ωB97M-V/SMD//B3LYP-D4 with no outer waters predicts that the monocation [V(SO4)(H2O)5]⁺ in water solution (octahedral, triplet, ligand bound by 1 sulfuryl O; ligand, in any protonation state: sulfate) has an E_HOMO of -10.345 eV, an E_LUMO (possibly a diffuse state) of -0.846 eV, a continuum solvation energy of -564.4 kJ/mol and a dipole moment about the center of mass of 29.78 D. ωB97M-V/SMD//B3LYP-D4 with no outer waters predicts that aqueous [V(C3H2O4)(H2O)4]⁺ (octahedral, triplet, ligand bound by 2 carboxyl O; ligand, in any protonation state: malonate) has an E_HOMO of -9.993 eV, an E_LUMO (possibly a diffuse state) of -0.664 eV, a continuum solvation energy of -543.5 kJ/mol and a dipole moment about the center of mass of 26.76 D. ωB97M-V/SMD//B3LYP-D4 with no outer waters gives the dication [Ce(C5H8NO2)(H2O)7]²⁺ in water (tricapped trigonal prismatic, doublet, ligand bound by 1 amine N and 1 carboxyl O; ligand, in any protonation state: L-prolinate) an E_HOMO of -8.884 eV, an E_LUMO (possibly a diffuse state) of 0.293 eV, a continuum solvation energy of -991.2 kJ/mol and a dipole moment about the center of mass of 19.02 D. ωB97M-V/SMD//B3LYP-D4 with no outer waters predicts that [Pt(NH3)2(OH)4] in water (octahedral structure, 2S + 1 = 1) has an E_HOMO of -9.773 eV, an E_LUMO (possibly a diffuse state) of 0.732 eV, a continuum solvation energy of -164.8 kJ/mol and a total dipole moment of 11.17 D.